Task: estimate the DFT-PBEsol result for NbSe2F (space group No. 38).
Answer: formation energy per atom -1.1 eV atom⁻¹

Task: estimate the DFT (LDA) result for Zn2BiBr (space group No. 160).
Answer: softest optical mode frequency at q = 0 (negative if unstable) 22.94 cm^-1

Task: estimate the DFT-r2SCAN result for cubic CaZrO3 (space group Pm-3m) (at 1.5 GPa) (remark: doubtful).
Answer: hole effective mass m_h* harmonically averaged over directions 1.279 m_e

Q: What does DFT-PBEsol give for HfNb (space group No. 12)?
A: The density is 11.69 g/cm^3, the mean nearest-neighbor separation is 2.811 angstrom, the a is 10.14 angstrom, the b is 4.728 angstrom, the cell parameter along the c axis is 5.914 angstrom and the conventional-cell β is 125.3 °.

Q: What does WC give for Sc5InN6 (space group No. 10)?
A: The theoretical minimum direct band gap is 0.426 eV.

Task: estimate the DFT-r2SCAN result for LaNiSnH2 (space group No. 194).
Answer: density of states within about 0.2 eV of the Fermi energy 0.330 states/eV per atom

Q: What does DFT-PBEsol give for BaLi2Se2 (space group I4/mmm)?
A: The formation energy per atom is -1.6 eV atom⁻¹.

Q: What does rigid-ion Morse (force field) give for Sr2ZrSnO6 (space group No. 127)?
A: The ω_max(Γ) of the simulation cell is 925.8 cm^-1 and the energy relative to the I4/m ordering is 0.857 meV per atom.

Measurements on GeBi4Te7 (P-3m1) find an electron mass of 0.27 m_e (conductivity mass, strongly degenerate n-type, reflectivity).
Task: estimate the DFT (LDA) result for GeBi4Te7 (space group No. 164) (uniaxially strained by +1.2% along [11-20]).
Answer: electron effective mass m* 0.10 m_e

Q: What does PBE+D3(BJ) give for Ga3PAs2 (space group No. 156) (ε_biax = +1.5% in the (0001) plane, all other strains zero)?
A: The theoretical energy band gap is 0.3 eV.

Task: estimate the PBE0 result for Ga3ScO6 (space group R3).
Answer: theoretical energy band gap 5.5 eV

Task: estimate the PW91 result for Li3Pd (space group No. 139).
Answer: formation energy per atom -0.3 eV atom⁻¹

Task: estimate the PBE+D3(BJ) result for Ga4TeSeS2 (space group No. 156) (biaxially strained by -2.4% in the (0001) plane).
Answer: mean atomic volume 23 Å³/atom

Task: estimate the DFT-PBE result for Ru8GeSi7 (space group R3).
Answer: density 8.320 g/cm^3, mean nearest-neighbor separation 2.404 angstrom, a 6.710 angstrom, cell parameter along the c axis 16.55 angstrom and average distance from the Ru site to its 13 nearest neighbors 2.721 angstrom

Q: What does DFT-PBE give for Pb3ZrTi2O9 (space group No. 25) (biaxially strained by +2% in the (001) plane)?
A: The theoretical energy band gap is 2.1 eV.

In experiments on SiC (4H, P63mc) at ambient pressure, the band gap is 3.2 eV (298 K).
Q: What does GW (G0W0@PBEsol) give for 4H-SiC (7.5 GPa)?
A: The theoretical energy band gap is 3.2 eV.

Q: What does DFT-PBE give for Ti2MnSn (space group No. 225) (remark: doubtful)?
A: The softest optical mode frequency at q = 0 (negative if unstable) is -37.65 cm^-1.

Q: What does rigid-ion Morse (force field) give for MgZn4O5 (space group No. 8) (biaxially strained by -3.6% in the (100) plane)?
A: The elastic strain energy is 16.23 meV per atom and the average of the two in-plane principal stresses (tension taken as positive) is -6.034 GPa.

Q: What does DFT-PBEsol give for PdAuSn8 (space group C222) (at 4 GPa)?
A: The mean atomic volume is 23 Å³/atom.

Task: estimate the PET-MAD-S 1.6 (machine-learned potential) result for RuNbN2 (space group No. 123).
Answer: softest optical mode frequency at q = 0 (negative if unstable) -218.3 cm^-1

Task: estimate the PBE+rVV10L result for Cd3P2 (space group No. 224) (remark: doubtful).
Answer: density of states within about 0.2 eV of the Fermi energy 0.104 states/eV per atom

Q: What does DFT-PBE give for Sr2Ni6Au3 (space group No. 167)?
A: The largest on-site spin moment is 0.450 Bohr magnetons.

Q: What does PET-OMat-S (machine-learned potential) give for Ag2CuSn (space group No. 11) (biaxially strained by -1.2% in the (001) plane)?
A: The elastic strain energy is 0.826 meV per atom and the average of the two in-plane principal stresses (tension taken as positive) is -0.580 GPa.

Task: estimate the GFN1-xTB (tight binding) result for 2H-WSSe (space group No. 186).
Answer: mean atomic volume 18 Å³/atom